DFT results

monoclinic Dy2MgTiO6 (No. 14), gap: G0W0 | derived from HSE06, and from the Bethe-Salpeter equation (on r²SCAN's bands, from G0W0's gap), with any spin-orbit correction | spin-orbit-corrected transition energy of the lowest dipole-allowed exciton 4.81 eV
hexagonal neodymium indium oxide (No. 185), gap: G0W0 | derived from HSE06, and from the Bethe-Salpeter equation (on r²SCAN's bands, from G0W0's gap), with any spin-orbit correction | spin-orbit-corrected transition energy of the lowest dipole-allowed exciton 3.94 eV
rhombohedral SrSbO3 (No. 148), gap: G0W0 | derived from HSE06, and from the Bethe-Salpeter equation (on r²SCAN's bands, from G0W0's gap), with any spin-orbit correction | spin-orbit-corrected transition energy of the lowest dipole-allowed exciton 3.03 eV
Na3TlF6 (R3), gap: G0W0 | derived from HSE06, and from the Bethe-Salpeter equation (on r²SCAN's bands, from G0W0's gap), with any spin-orbit correction | spin-orbit-corrected transition energy of the lowest dipole-allowed exciton 5.68 eV
tetragonal HfTi3O8 (No. 115), gap: G0W0 | derived from HSE06+D3, and from the Bethe-Salpeter equation (on r²SCAN's bands, from G0W0's gap), with any spin-orbit correction | spin-orbit-corrected transition energy of the lowest dipole-allowed exciton 3.91 eV
(BF3)(SOClF)(CF4)2 (P1), gap: G0W0 | derived from HSE06, and from the Bethe-Salpeter equation (on r²SCAN's bands, from G0W0's gap), with any spin-orbit correction | spin-orbit-corrected transition energy of the lowest dipole-allowed exciton 5.21 eV
cubic tribarium tungstate (No. 225) | derived from HSE06, and from the Bethe-Salpeter equation (on r²SCAN's bands, from G0W0's gap), with any spin-orbit correction | spin-orbit-corrected transition energy of the lowest dipole-allowed exciton 3.94 eV
rhombohedral Rb7Na3Er4(IO3)F21 (No. 146) | derived from HSE06, and from the Bethe-Salpeter equation (on r²SCAN's bands, from G0W0's gap), with any spin-orbit correction | spin-orbit-corrected transition energy of the lowest dipole-allowed exciton 6.16 eV